Task: estimate the HSE06 result for Ag-site Au in orthorhombic PtAg (space group No. 59) (sublattice concentration 1/16).
Answer: density of states N(E) averaged over approximately E_F ± 0.4 eV 0.329 states/eV per atom